First-principles data

1. Ni$_{6}$SnSb in Pmm2: r2SCAN ρ$_{calc}$ 9.82 g/cm3, energy above the convex hull of competing phases 22 meV per atom, crystal binding energy relative to isolated atoms 4.30 eV atom⁻¹, DOS(E$_{F}$) 0.63 per eV per atom
2. Na11CuSi12O12N12 in P1: r2SCAN+rVV10 ρ$_{calc}$ 3.08 g/cm3, energy above the convex hull of competing phases 35 meV per atom, crystal binding energy relative to isolated atoms 5.36 eV atom⁻¹
3. Y2Hf3N6 in C2/m: r2SCAN ρ$_{calc}$ 8.73 g/cm3, crystal binding energy relative to isolated atoms 6.99 eV atom⁻¹
4. Y$_{5}$ZrN$_{6}$ in P6$_{3}$/mmc: r2SCAN ρ$_{calc}$ 6.06 g/cm3, energy above the convex hull of competing phases 56 meV per atom, crystal binding energy relative to isolated atoms 6.50 eV atom⁻¹, DOS(E$_{F}$) 0.10 per eV per atom